Computed values

Calculations on polar orthorhombic (Pca21) HfO2 with B on 6.25% of the cation sites and compensating vacancies on 1.56% of the O sites (stress-free, one quasi-random Hf30B2O63 cell, single domain, axis 1 the long one and 3 along the polarization as counted from fluorite) with DFT-LDA (remark: not checked against measurements) yield a piezoelectric tensor component e33 of -1.20 C m⁻², a piezoelectric tensor component e31 of -1.05 C m⁻², a piezoelectric tensor component e32 of -1.11 C m⁻², a piezoelectric tensor component e15 of -0.04 C m⁻² and a piezoelectric tensor component e24 of 0.58 C m⁻².